HSE06 predicts that a neutral Sb<sub>i</sub> center in monoclinic AlGaInSb<sub>3</sub> in Cm (supercell of 36 atoms) (remark: doubtful) has a total spin moment per cell of 0.500 Bohr magnetons and a maximum local spin moment of 0.057 Bohr magnetons. PET-MAD-S 1.6 (machine-learned potential) predicts that a (010)-oriented orthorhombic WGeSi surface in Cmcm (12.1 Å thick film) has a γ<sub>surf</sub> of 1.65 J/m2. MACE-MPA-0 (machine-learned potential) predicts that Cs4Bi3Cl3 in Cm has a ΔH<sub>f</sub> of -1.13 eV per atom. PBE gives a (11-20)-oriented rhombohedral ordered SnS<sub>0.5</sub>Se<sub>0.5</sub> surface in R-3m (8.4 Å thick film) an electron affinity of 3.68 eV. r2SCAN gives a (100) thin film of MnNbGe<sub>4</sub> (~8 Å thick ({001} of the parent tetragonal lattice)) a D(E) averaged from about 0.2 eV below to about 0.2 eV above E<sub>F</sub> of 0.561 states/eV per atom, a spin polarization P close to the Fermi level of -6.48 % and a maximum local spin moment of 3.035 Bohr magnetons. PBEsol gives a (001)-oriented CrB-type NiB surface (7.4 Å thick film) a D(E) averaged from about 0.2 eV below to about 0.2 eV above E<sub>F</sub> of 0.337 states/eV per atom. PET-OMat-S (machine-learned potential) predicts that a (11-20)-oriented rhombohedral CuCo surface in R-3m (4.9 Å thick film) has a γ<sub>surf</sub> of 2.00 J/m2. PBE gives the (110) surface of NbRu2Al in P4/mmm (8.8 Å film) (remark: doubtful) a D(E) averaged from about 0.2 eV below to about 0.2 eV above E<sub>F</sub> of 0.571 states/eV per atom. PBEsol gives a neutral Vac<sub>O</sub> center in double perovskite FeCrLa<sub>2</sub>O<sub>6</sub> in R-3 (supercell of 30 atoms) a maximum atomic displacement in the host lattice of 0.342 Å. Experimentally, WC (P-6m2) has a work function of 3.7 eV. PBEsol predicts that a (001)-oriented orthorhombic WC surface in Cmcm (5.9 Å thick film) has a WF of 4.39 eV. optB88-vdW predicts that a Sb<sub>S</sub> center (next to 2 Nb and 1 W) in monoclinic WNbS<sub>2</sub>Se<sub>2</sub> in Cm (1 in every 12 substituted) (remark: doubtful: it includes the strain energy of another functional's geometry) has a substitution energy of 3.06 eV. LDA gives an Ir<sub>Rh</sub> center (site 3 of 3) in tetragonal Rh<sub>6</sub>YLaB<sub>2</sub> in P4/mmm (16.7% Ir doping) (remark: doubtful) a D(E) averaged from about 0.4 eV below to about 0.4 eV above E<sub>F</sub> of 0.514 states/eV per atom.